According to r²SCAN+D3(BJ), PSF3 (space group Pmn21, no. 31) (at p = 8 GPa) has a volume of 13.3 Å³/atom.
At the r²SCAN+D3(BJ) level, MoH3F3 (space group R3m) shows a calculated band gap of 2.87 eV.
At the DFT-PBEsol level, BiMg5Ga2 (space group I4/mmm, no. 139) (under biaxial strain of +0.8% in the (001) plane) shows a volume of 21.6 Å³/atom.
At the AM05 level, SnZnPb2Te4 (space group R3m, no. 160) shows a density of states within about 0.2 eV of the Fermi level of 0.104 states/eV per atom.